Simulation summary

compound  space group  system  measured  method  remark  result
Ge2SiN4  I-42d, tetragonal  +2% strain applied along the [001] axis  -  r2SCAN  -  median optical transition energy E_med 9.300 eV; E_strain 2.659 meV per atom; stress along the uniaxial loading direction (positive for tension) 4.162 GPa
KIBr2  R-3m  -  -  PBEsol  -  low-frequency dielectric constant 5.9
RbAgSiCl6  P312, trigonal  under 2 GPa  -  r2SCAN  -  cell volume per atom 26.5 Å3/atom
ZnPbSSe  R3m, rhombohedral  -  -  PBEsol  without LO-TO splitting  highest Γ-point phonon frequency 213 cm⁻¹
B5PAs3Sb  R3m, rhombohedral  -  -  r2SCAN+D3(BJ)  -  theoretical E_gap 0.62 eV
CrReO6  P4/mmm  -  -  LAK  -  cell volume per atom 12.8 Å3/atom
La10Ag8ZnCu  I4/mmm, tetragonal  -  -  SevenNet-0 (machine-learned potential)  -  cell volume per atom 27.7 Å3/atom
Pb5HgSe3Te3  P3m1, trigonal  -  -  EV93  -  electron effective mass 0.22 mₑ
Nb11W  Immm  at 10 GPa  -  r2SCAN  -  maximum first-shell W–neighbour separation r_max 2.787 Å; volume change -4.863 %
Bi2Se2Te  R3m, rhombohedral  +1% biaxial strain parallel to (0001)  -  rev-vdW-DF2  -  E_strain 1.201 meV per atom; half-trace of the in-plane stress tensor (compression negative) 0.706 GPa
BaFe2SnO6  P4/mmm, tetragonal  -  -  r2SCAN  -  magnetic moment 0.78 Bohr magnetons per atom
Zn7Cu  Fmmm, orthorhombic  -3% biaxial strain parallel to (010)  -  HSE06  -  cell volume per atom 14.4 Å3/atom
Sn4Ge2Se3Te3  P2/m  -0.5% biaxial strain in the (001) plane  -  LDA  -  E_strain 0.354 meV per atom; half-trace of the in-plane stress tensor (compression negative) -0.437 GPa
CsCuAs  C2/m, monoclinic  -1.5% biaxial strain parallel to (100)  -  HSE06  -  cell volume per atom 31.5 Å3/atom
Li3BiO4  I4/mmm, tetragonal  -  -  SevenNet-0 (machine-learned potential)  -  cell volume per atom 10.5 Å3/atom
gamma′-tetracobalt nitride  -  +0.75% biaxial strain parallel to (001)  -  PBEsol  -  magnetic moment 1.25 Bohr magnetons per atom
La2Co2CSi2  C2/m, monoclinic  -  -  LDA  doubtful: it includes the strain energy of another functional's geometry  formation energy per atom -0.64 eV atom⁻¹
Cd3Hg2Zn3S8  P3m1, trigonal  -1.5% strain applied along the [0001] axis  -  Stillinger-Weber (force field)  -  cell volume per atom 22.7 Å3/atom
PbGe4SiN8  I-4, tetragonal  +0.8% strain applied along the [001] axis  -  HSE06  -  cell length a 6.861 Å; lattice parameter c 7.017 Å; crystal density 6.413 g cm⁻³; average nearest-neighbour interatomic distance 1.816 Å; shortest bond length from Ge to its first coordination sphere 1.800 Å; maximum first-shell Ge–neighbour separation r_max 1.910 Å
Ge7Si  P-4m2, tetragonal  +1% strain applied along the [100] axis  -  GFN1-xTB (tight binding)  -  E_strain 0.637 meV per atom; stress along the uniaxial loading direction (positive for tension) 0.835 GPa
rutile titania  -  -  formation enthalpy -225.7 kcal/mol, or -3.262 eV/atom (rutile)  HSE06  doubtful: it includes the strain energy of another functional's geometry  formation energy per atom -3.19 eV atom⁻¹
Ni2Cu3Au3  P2/m  -  -  PBEsol  -  density of states within about 0.2 eV of the Fermi energy 0.604 states/eV per atom; spin polarisation near the Fermi level -16.98 %; highest spin moment of any atom 0.190 μ_B
TiNbGaC  Pm  -  -  PET-MAD-S 1.6 (machine-learned potential)  -  formation energy per atom -0.77 eV atom⁻¹
MoReTe4  P-6m2  at 6 GPa  -  r2SCAN  -  density of states within about 0.2 eV of the Fermi energy 0.568 states/eV per atom
Sr3CaCd4O8  Pm, monoclinic  -  -  PBEsol  -  formation energy per atom -1.98 eV atom⁻¹
PtAuO2  P2/m, monoclinic  -1% strain applied along the [001] axis  -  r2SCAN  -  cell length a 6.040 Å; b-axis length 3.108 Å; lattice parameter c 6.162 Å; crystal density 12.44 g cm⁻³; average nearest-neighbour interatomic distance 2.087 Å; shortest bond length from Au to its first coordination sphere 1.995 Å
Zr4Pt4SnGeSi2  Pm  +2.4% uniaxial strain along [001], other dimensions held  -  GW (G0W0 from r2SCAN)  -  theoretical E_gap 1.45 eV
Ru2Al3  I4/mmm, tetragonal  under 2.5 GPa  -  HSE06  -  density of states within about 0.2 eV of the Fermi energy 0.184 states/eV per atom
Fe7Al  Fm-3m, cubic  -  -  PBEsol  -  density of states within about 0.2 eV of the Fermi energy 1.357 states/eV per atom; spin polarisation near the Fermi level 6.32 %; highest spin moment of any atom 2.131 μ_B
vanadium(II) oxide  P-62m, hexagonal  -  -  PBEsol+DMFT  -  largest long-lived d-shell local moment in the paramagnetic state 1.440 μ_B; maximum short-time (τ = 0) d-shell moment 2.224 μ_B; quasiparticle mass enhancement 1/Z 2.509
Rb2NaZnF6  Fm-3m, cubic  -  -  r2SCAN  without LO-TO splitting  highest Γ-point phonon frequency 453 cm⁻¹
CdCu4In  F-43m, cubic  -  -  r2SCAN  -  density of states within about 0.2 eV of the Fermi energy 0.386 states/eV per atom